Calculated properties

Calculations on a Si vacancy near the interface of SiO2 on Si(001) (model 3) (2.1 Å into the Si from interface 1, at a site bonded to 4 Si) with TASK (remark: one site in one model; shallow levels aren't counted; the defect moves or rebonds away from this site; includes a wider rearrangement of the stack; its rebonding leaves an atom further out short of a bond) yield a thermodynamically stable charge state with the Fermi level at the Si valence band maximum of 1 e and an equilibrium charge state at E_F = E_C in Si of -1 e. Calculations on a near-interface V_O–H complex for HfO2/SiO2 on Si(001) in model 2 (0.0 Å deep in Si, interface 1, top SiO2/Si(001) interface) with HISS (remark: one site in one model; shallow levels aren't counted) yield a thermodynamically stable charge state with the Fermi level at the Si valence band maximum of 1 e and an equilibrium charge state at E_F = E_C in Si of -1 e.